DFT results

Ba2SnGe in Amm2 (+2.25% biaxial strain in the (001) plane) was studied in r²SCAN, where its density of electronic states g(E) within roughly 0.2 eV on either side of the Fermi level equals 0.271 states/eV per atom, its Fermi-surface average of v_F equals 3.371 10⁵ m/s, its elastic strain energy equals 7.228 meV/atom and its mean biaxial stress (tension positive) equals 1.413 GPa.

CoPd5 in P-62m (+2.25% biaxial strain in the (10-10) plane, other dimensions held) was studied in LDA, where its density of electronic states g(E) within roughly 0.2 eV on either side of the Fermi level equals 1.535 states/eV per atom, its spin polarization P close to the Fermi level equals -68.28 % and its largest atomic spin magnetic moment equals 2.134 μB.

Within SOGGA, YRh3B2 in P6/mmm is found to have a density of electronic states g(E) within roughly 0.2 eV on either side of the Fermi level of 0.383 states/eV per atom.

1T-VSe2 in P-3m1 (+1.6% biaxial strain in the (0001) plane) was studied in GGA-PBEsol, where its density of electronic states g(E) within roughly 0.2 eV on either side of the Fermi level equals 0.586 states/eV per atom, its Fermi-surface average of v_F equals 2.335 10⁵ m/s, its spin polarization P close to the Fermi level equals 20.52 % and its largest atomic spin magnetic moment equals 0.847 μB.

RhB2 in Pmmn was studied in r²SCAN, where its density of electronic states g(E) within roughly 0.2 eV on either side of the Fermi level equals 0.449 states/eV per atom, its orientationally averaged unscreened plasma frequency equals 5.028 eV and its direction-averaged ρλ equals 9.375 10⁻¹⁶ Ω m².

Within GGA-PBEsol, In3BN2P2 in Pm is found to have a density of electronic states g(E) within roughly 0.2 eV on either side of the Fermi level of 0.082 states/eV per atom.

Within LDA, Zr3NbPd2 in P4/mmm is found to have a density of electronic states g(E) within roughly 0.2 eV on either side of the Fermi level of 1.091 states/eV per atom.

NbSi in Pnma was studied in LDA, where its density of electronic states g(E) within roughly 0.2 eV on either side of the Fermi level equals 0.550 states/eV per atom.

Within r2SCAN-L, AlNbPt2 in P4/mmm is found to have a density of electronic states g(E) within roughly 0.2 eV on either side of the Fermi level of 0.655 states/eV per atom and a Fermi-surface average of v_F of 4.139 10⁵ m/s.

Within r²SCAN, Li2CrO2 in P-3m1 (remark: not the ground state) is found to have a density of electronic states g(E) within roughly 0.2 eV on either side of the Fermi level of 0.215 states/eV per atom, a spin polarization P close to the Fermi level of 62.47 % and a largest atomic spin magnetic moment of 2.605 μB.

Within optB88-vdW, TaAs2 in P6422 is found to have a density of electronic states g(E) within roughly 0.2 eV on either side of the Fermi level of 0.603 states/eV per atom.

Within HISS, LaScGa2 in P4/mmm (+1% uniaxial strain along [001]) is found to have a density of electronic states g(E) within roughly 0.2 eV on either side of the Fermi level of 0.431 states/eV per atom and a Fermi-surface average of v_F of 5.348 10⁵ m/s.

Within GGA-PBEsol, Ti3RuAl3Sn2 in P-62m is found to have a density of electronic states g(E) within roughly 0.2 eV on either side of the Fermi level of 0.749 states/eV per atom, a G_Hill of 47.01 GPa, an isotropic Young's modulus in the Voigt–Reuss–Hill (VRH) scheme of 123.2 GPa, a c11 of 155.6 GPa, a c12 of 88.93 GPa and a c13 of 78.37 GPa.

Sb4AlNAs4 in I-4 (+1% uniaxial strain along [110]) was studied in LDA, where its density of electronic states g(E) within roughly 0.2 eV on either side of the Fermi level equals 0.147 states/eV per atom, its elastic strain energy equals 0.252 meV/atom and its applied uniaxial stress (σ > 0 for tension) equals 0.363 GPa.

Within HSEsol, Rh2CuGa in Fm-3m is found to have a density of electronic states g(E) within roughly 0.2 eV on either side of the Fermi level of 0.467 states/eV per atom and a Fermi-surface average of v_F of 7.275 10⁵ m/s.

Fe3Si in Fm-3m (-1.6% uniaxial strain along [001]) was studied in HSE, where its density of electronic states g(E) within roughly 0.2 eV on either side of the Fermi level equals 0.297 states/eV per atom, its spin polarization P close to the Fermi level equals -20.36 %, its largest atomic spin magnetic moment equals 2.963 μB, its elastic strain energy equals -31.80 meV/atom and its applied uniaxial stress (σ > 0 for tension) equals 10.47 GPa. Experimentally, unstrained Fe3Si (DO3, Fm-3m) has an ordered moment of 2.3 μB (for Fe, B site, neutron diffraction).

NiCu2In4 in R-3m (on the lattice of NiAu2In4) was studied in MS1, where its density of electronic states g(E) within roughly 0.2 eV on either side of the Fermi level equals 0.452 states/eV per atom.

Within GGA-PBEsol, WNi2 in Immm is found to have a density of electronic states g(E) within roughly 0.2 eV on either side of the Fermi level of 0.606 states/eV per atom, a Fermi-surface average of v_F of 4.129 10⁵ m/s, a G_Hill of 115.3 GPa, an isotropic Young's modulus in the Voigt–Reuss–Hill (VRH) scheme of 304.2 GPa, a ν_VRH of 0.318 and a polycrystalline longitudinal elastic wave velocity v_l of 5.585 km/s.

Co5Pd in P-3m1 (at 15 GPa) was studied in LAK, where its density of electronic states g(E) within roughly 0.2 eV on either side of the Fermi level equals 0.660 states/eV per atom, its spin polarization P close to the Fermi level equals -63.17 % and its largest atomic spin magnetic moment equals 1.977 μB.

Tl4Bi in P-3m1 was studied in optB86b-vdW, where its density of electronic states g(E) within roughly 0.2 eV on either side of the Fermi level equals 0.490 states/eV per atom.

Pd3Zn in Pm-3m was studied in HSE (remark: doubtful), where its density of electronic states g(E) within roughly 0.2 eV on either side of the Fermi level equals 0.679 states/eV per atom and its Fermi-surface average of v_F equals 4.338 10⁵ m/s.

Within optPBE-vdW, MgScTa in P3m1 is found to have a density of electronic states g(E) within roughly 0.2 eV on either side of the Fermi level of 0.648 states/eV per atom, a Fermi-surface average of v_F of 2.840 10⁵ m/s, an orientationally averaged unscreened plasma frequency of 2.824 eV, a free-carrier plasma energy in the ab plane of 3.325 eV, a Drude ħω_p (c-axis component) of 1.350 eV and a direction-averaged ρλ of 24.00 10⁻¹⁶ Ω m².

Within GGA-PBEsol, Ni5Ag3 in Cmmm (on the lattice of Pd5Ag3) (remark: doubtful) is found to have a density of electronic states g(E) within roughly 0.2 eV on either side of the Fermi level of 1.638 states/eV per atom.

Y2PdAl6 in P-3m1 was studied in r²SCAN, where its density of electronic states g(E) within roughly 0.2 eV on either side of the Fermi level equals 0.440 states/eV per atom.

Within LDA (VWN), NiAu2Si in I4/mmm is found to have a density of electronic states g(E) within roughly 0.2 eV on either side of the Fermi level of 0.568 states/eV per atom and a Fermi-surface average of v_F of 5.277 10⁵ m/s.

Within r²SCAN, TiAgGa2 in P4/mmm is found to have a density of electronic states g(E) within roughly 0.2 eV on either side of the Fermi level of 0.414 states/eV per atom and a Fermi-surface average of v_F of 5.105 10⁵ m/s.

TiSnS2Se2 in Pm (at 6 GPa) was studied in r2SCAN+D3(BJ), where its density of electronic states g(E) within roughly 0.2 eV on either side of the Fermi level equals 0.191 states/eV per atom.

WC-type MoC (+2% biaxial strain in the (10-10) plane) was studied in HSE, where its density of electronic states g(E) within roughly 0.2 eV on either side of the Fermi level equals 0.155 states/eV per atom, its Fermi-surface average of v_F equals 6.102 10⁵ m/s, its elastic strain energy equals 20.09 meV/atom and its mean biaxial stress (tension positive) equals 15.98 GPa.

Within SG4, NiRu2 in P-3m1 (on the lattice of NiCu2) is found to have a density of electronic states g(E) within roughly 0.2 eV on either side of the Fermi level of 1.242 states/eV per atom, a Fermi-surface average of v_F of 3.970 10⁵ m/s, an orientationally averaged unscreened plasma frequency of 8.464 eV, a free-carrier plasma energy in the ab plane of 9.041 eV, a Drude ħω_p (c-axis component) of 7.172 eV and a direction-averaged ρλ of 3.844 10⁻¹⁶ Ω m².

CuSnSb2 in Cmmm was studied in GGA-PBEsol, where its density of electronic states g(E) within roughly 0.2 eV on either side of the Fermi level equals 0.492 states/eV per atom.

Within GGA-PBEsol, Mg3Sc2Os in P4/mmm is found to have a density of electronic states g(E) within roughly 0.2 eV on either side of the Fermi level of 0.419 states/eV per atom, a G_Hill of 35.91 GPa, an isotropic Young's modulus in the Voigt–Reuss–Hill (VRH) scheme of 89.64 GPa, a c11 of 147.0 GPa, a c12 of 30.09 GPa and a c13 of 43.80 GPa.

Within r²SCAN, TaCoGe in P4/nmm (+1.5% uniaxial strain along [001], other dimensions held) is found to have a density of electronic states g(E) within roughly 0.2 eV on either side of the Fermi level of 0.393 states/eV per atom, an elastic strain energy of 3.925 meV/atom and an applied uniaxial stress (σ > 0 for tension) of 5.871 GPa.